Calculated properties

formula; space group; system; functional; result
W₂HfO₈; P3̄m1; Ta_{W}, on 1 of 6 sublattice sites; r²SCAN+D3(BJ)-ATM; substitutional energy 0.85 eV
WTa₂Si₂; P4/mbm; Vac_{Ta}×, simulation box of 30 atoms; hybrid DFT (HSE06); density of electronic states g(E) within roughly 0.4 eV on either side of the Fermi level 0.381 states/eV per atom
Co₆FeGe; P6̄m2; Ga_{Co} (site 1 of 2), on 1 of 18 sublattice sites; SOGGA11; "density of electronic states g(E) within roughly 0.4 eV on either side of the Fermi level 1.393 states/eV per atom; spin polarization near the Fermi level -24.37 %; net spin magnetic moment per cell 26.17 μ_B; maximum atom-resolved spin moment 2.270 μ_B"
NiYGe₂; Cmcm; -; DFT (r2SCAN); calculated energy gap 0.00 eV
Nb₂HfSe₆; -; 2D sheet; DFT-PBEsol; density of electronic states g(E) within roughly 0.4 eV on either side of the Fermi level 0.494 states/eV per atom
MnCo3B2; Fmm2; (110) surface, 3.6 Å film; DFT-PBEsol; total magnetic moment per atom 1.06 μ_B/atom
PbSrSe₂(112̄0) slab; R3̄m; 4.4 Å thick film; MS0; ionisation energy 4.74 eV
Zr2Ti5NiSi8; Pm; neutral O interstitial, 32-atom cell; DFT-PBEsol; density of electronic states g(E) within roughly 0.4 eV on either side of the Fermi level 0.473 states/eV per atom
ScSbSe₂Te; Cm; 2D sheet, 2 ML; HSE06+D3(BJ); calculated energy gap 0.53 eV
ordered Sr₀.₂Ca₀.₈S(100) slab; C2/m; 11.6 Å thick film; WC; ionisation energy 4.11 eV
ordered Mg₀.₅Zn₀.₅Te(100) slab; Pna2₁; 11.4 Å thick film; hybrid DFT (HSE06); "average nearest-neighbor distance 2.649 angstrom; film thickness t from the outermost nuclear positions 9.547 angstrom; shortest nearest-neighbor distance 2.530 angstrom"
SnAg₂MgTe₄; I4̄; Cu_{Ag} (site 2 of 2), on 1 of 8 sublattice sites; hybrid DFT (HSE06); "calculated width of the largest electronic gap close to EF 1.067 eV; calculated ε(lowest unoccupied) − ε(highest occupied) 1.067 eV"
LuHOSe; P2₁/m; -; DFT-PBEsol; K0 71 GPa
Au7Ag2In2; C2/m; (110) surface, 12.4 Å film; HISS; calculated energy gap 0.00 eV
CrMo₂VN₄; P3m1; neutral vanadium-on-molybdenum antisite defect (site 1 of 2), simulation box of 32 atoms; DFT-PBEsol; "density of electronic states g(E) within roughly 0.4 eV on either side of the Fermi level 0.413 states/eV per atom; net spin magnetic moment per cell 0.034 μ_B"
Al₄Cu₃Ag₂Ti(010) slab; Cm; 8.3 Å thick film; PET-OMat-S (machine-learned potential); surface energy per unit area 1.04 J/m2